{"formula": "SeY", "sg": "I4/mmm", "case": "I_Se, (001)-oriented, in-plane biaxial strain of -2.4%, 1 of 16 sites doped", "xc": "PBEsol", "density of states within about 0.4 eV of the Fermi level [states/eV per atom]": 0.484}
{"formula": "C₄GeSi₉", "sg": "Cm", "case": "V_C[0] (site 1 of 4), 42-atom supercell", "xc": "r2SCAN", "density of states within about 0.4 eV of the Fermi level [states/eV per atom]": 0.128}